Calculated properties

Crystal & Case & Method & Remark & Bader charge of O (ground state) [e] & Bader charge of O (with the core hole, counting its charge) [e] \\
\hline
hydroxylated (-111) surface of monoclinic HfO$_{2}$ with 2.3 terminal and 2.3 bridging OH groups per nm² & surface O atom (bonded to Hf, and to Ti of the adsorbate; accepting an H bond from O; level with the adsorbate-free surface's top heavy atom) beside the adsorbed product of the step O-Ti(OiPr)3* + H2O → O-Ti(OH)(OiPr)2* + iPrOH (earlier: Ti(OiPr)4 binds at O-H and loses OiPr as iPrOH), coverage = 0.76/nm2 & r2SCAN on r2SCAN+rVV10 geometries & the product may have lower forms & -1.15 & -0.72 \\